Calculated properties

According to r²SCAN, lanthanum diffusion via vacancies in cobalt disilicide (CoSi2) (Fm-3m) (on Si's site, paired with a vacancy of Si) (remark: a structure wasn't relaxed in its final electronic state) has a lanthanum Bader net charge in the minimum-energy state of 1.49 e, a magnetic moment of La in the lowest-energy state of 0 Bohr magnetons, a ground-state relaxation volume of 5.0 Å^3, a shortest La–Si interatomic distance in the most stable configuration of 3.05 Å and a shortest La–Co interatomic distance in the most stable configuration of 3.15 Å.
At the r²SCAN level, an excess La atom in non-crystalline Ta40W35Si25 (relaxed from the largest voids, mean over sites) (remark: a learned potential made the glass) shows a La Bader charge in the transition state for the lowest-barrier migration hop of 0.73 e, a Bader volume of La at the saddle point of the lowest-barrier hop of 19.4 Å^3, an on-site magnetic moment of lanthanum at the saddle point of the lowest-activation-energy hop of 0 Bohr magnetons and a closest-atom distance from La at the transition state of the lowest-barrier diffusion hop of 2.62 Å.